When GaAg2AuLa4 (#166) is calculated with MVS, the density of states within about 0.2 eV of the Fermi energy is 0.976 states/eV per atom. When a (100)-oriented film of Zr2Ge (t ≈ 8 Å, outermost Ge atoms replaced with Sb) is calculated with HSE06, the density of states within about 0.2 eV of the Fermi energy is 0.789 states/eV per atom. We ran HSE06 on the IrNbTaTi (110) surface (#216) (film thickness 11.2 Å) and found that its density of states within about 0.2 eV of the Fermi energy is 0.631 states/eV per atom. When the Pt3Rh (100) surface (#139) (film thickness 3.9 Å) is calculated with HSE06 (remark: doubtful), the density of states within about 0.2 eV of the Fermi energy is 0.646 states/eV per atom. When the ZrHf2Mg (110) surface (#99) (film thickness 4.4 Å) is calculated with SCAN+rVV10, the density of states within about 0.2 eV of the Fermi energy is 1.138 states/eV per atom. When the AgS2 (001) surface (#205) (film thickness 15.3 Å) is calculated with HISS+SOC, the density of states within about 0.2 eV of the Fermi energy is 0.390 states/eV per atom. We ran HSE06 on the RhMoTaTi (110) surface (#216) (film thickness 11.1 Å) and found that its density of states within about 0.2 eV of the Fermi energy is 0.496 states/eV per atom. We ran rSCAN on a (010) film of MoCr (about 11 Å thick ({110} on the underlying cubic axes), with Ta for the outermost Cr) and found that its density of states within about 0.2 eV of the Fermi energy is 0.774 states/eV per atom. We ran PBEsol on ScTeSe (#63) and found that its density of states within about 0.2 eV of the Fermi energy is 0.332 states/eV per atom. We ran SOGGA on the (010) surface of MgPtPd4 (Cmmm) (11.6 Å film) and found that its density of states within about 0.2 eV of the Fermi energy is 1.171 states/eV per atom. When the (100) surface of Pd2In (Pnma) (11.3 Å film) is calculated with PBEsol, the density of states within about 0.2 eV of the Fermi energy is 0.413 states/eV per atom. We ran r2SCAN on a (010)-oriented film of Ni3Co2As2 (slab thickness of about 11 Å, surface indexed in the ordered cell) (remark: doubtful: the cell isn't fully relaxed) and found that its density of states within about 0.2 eV of the Fermi energy is 0.605 states/eV per atom, its spin polarization ratio near the Fermi energy is -27.34 % and its largest on-site spin moment is 1.773 μB.